Simulation summary

We ran r²SCAN on HfZrO4 (space group P-1) and found that its me* is 1.70 m0.
When triclinic Li3Fe2TiO6 (space group P-1) is calculated with r²SCAN+U, the me* is 7.60 m0.
We ran r²SCAN on monoclinic CuZn(SeO3)2 (space group P21/c) and found that its me* is 6.90 m0.
We ran r²SCAN+U+rVV10 on trigonal Cs3SrMn2Br9 (space group P-3m1) and found that its me* is 0.45 m0.
When triclinic AuO(OH) (space group P-1) is calculated with r²SCAN, the me* is 1.10 m0.
We ran r²SCAN+rVV10 on trigonal TlSnAsF6 (space group P3) and found that its me* is 1.10 m0.
When monoclinic LaTeO4Cl (space group C2/m) is calculated with r²SCAN, the me* is 1.60 m0.
When rhombohedral KClF6 (space group R-3) is calculated with r²SCAN, the me* is 6.20 m0.
We ran r²SCAN+rVV10 on triclinic IrICl2 (space group P-1) and found that its me* is 2.00 m0.
We ran r²SCAN on FrK2Ga9 (space group I-4m2) and found that its me* is 0.44 m0.
We ran r²SCAN on monoclinic Nd2(HPO3)3·H2O (space group P21/c) and found that its me* is 8.40 m0.
We ran r²SCAN on GaSbF6 (space group C2/m) and found that its me* is 0.72 m0.
When tetragonal Cs2CaP4O12 (space group I-4) is calculated with r²SCAN, the me* is 0.54 m0.
When monoclinic K3La2CeSe6 (space group C2/m) is calculated with r²SCAN+rVV10, the me* is 11.00 m0.
When monoclinic C4H6CdN8S2 (space group P21/c) is calculated with r²SCAN+rVV10, the me* is 5.00 m0.
When rhombohedral sodium indate (space group R-3m) is calculated with r²SCAN, the me* is 0.31 m0.
We ran r²SCAN on monoclinic Li3GaRh2O6 (space group C2/m) and found that its me* is 2.90 m0.
We ran r²SCAN+rVV10 on monoclinic SrSnI4 (space group C2/m) and found that its me* is 0.46 m0.
When monoclinic C14H8AgN5 (space group C2/c) is calculated with r²SCAN+rVV10, the me* is 1.90 m0.
When triclinic NbSe2IBr (space group P-1) is calculated with r²SCAN+rVV10, the me* is 1.30 m0.
We ran r²SCAN+rVV10 on tetragonal FrRb3H4 (space group I4/mmm) and found that its me* is 0.50 m0.
When monoclinic rubidium metasilicate (space group P21/c) is calculated with r²SCAN, the me* is 0.48 m0.
When triclinic Ba3Ge2B6O16 (space group P-1) is calculated with r²SCAN, the me* is 0.67 m0.
When Na2USb2S6 (space group C2/m) is calculated with r²SCAN+rVV10, the me* is 23.00 m0.
We ran r²SCAN on orthorhombic LiPuO3 (space group Pnma) and found that its me* is 2.30 m0.
When tetragonal SnNbMoO6 (space group P42nm) is calculated with r²SCAN+U, the me* is 2.40 m0.
We ran r²SCAN+U on monoclinic K2CrH2F8 (space group P21/c) and found that its me* is 38.00 m0.
We ran r²SCAN on monoclinic NaNpO3 (space group Cc) and found that its me* is 3.80 m0.
We ran r²SCAN on orthorhombic AuScGeS3 (space group Cmcm) and found that its me* is 0.50 m0.
We ran r²SCAN+rVV10 on ZnSb2F12 (space group P-1) and found that its me* is 0.68 m0.
When Cu2V2O7 (space group Fdd2) is calculated with r²SCAN, the me* is 15.00 m0.
When monoclinic BaSbF7 (space group P21/c) is calculated with r²SCAN, the me* is 0.91 m0.